DFT results

| crystal | symmetry | method | result |
|---|---|---|---|
| Pd3Pt2Zn | Cmmm | DFT-r2SCAN | mean Bader charge (Pd) -0.02 e; mean Bader charge (Pt) -0.31 e; mean Bader charge (Zn) 0.68 e |
| AlTaSc | P4/nmm | DFT-r2SCAN | mean Bader charge (Sc) 1.47 e; mean Bader charge (Ta) -0.37 e; mean Bader charge (Al) -1.11 e |
| PaNi2Cs2S4 | C2/m | DFT-r2SCAN | mean Bader charge (Cs) 0.77 e; mean Bader charge (Ni) 0.37 e; mean Bader charge (Pa) 2.17 e; mean Bader charge (S) -1.11 e |
| AlLa5Se4 | I4/m | r²SCAN+rVV10 | mean Bader charge (La) 1.49 e; mean Bader charge (Al) -1.57 e; mean Bader charge (Se) -1.47 e |
| FeY3Si3 | C2/m | DFT-r2SCAN | mean Bader charge (Y) 1.54 e; mean Bader charge (Fe) -0.34 e; mean Bader charge (Si) -1.43 e |
| SrNaRb2Cl5 | Cmc21 | r²SCAN+rVV10 | mean Bader charge (Rb) 0.86 e; mean Bader charge (Na) 0.87 e; mean Bader charge (Sr) 1.62 e; mean Bader charge (Cl) -0.84 e |
| IrCr3B3 | Cmcm | DFT-r2SCAN | mean Bader charge (Cr) 0.92 e; mean Bader charge (Ir) -0.95 e; mean Bader charge (B) -0.61 e |
| Sm3Ba3NaSi6O20 | Ama2 | DFT-r2SCAN | mean Bader charge (Na) 0.90 e; mean Bader charge (Ba) 1.66 e; mean Bader charge (Sm) 2.27 e; mean Bader charge (Si) 3.31 e; mean Bader charge (O) -1.63 e |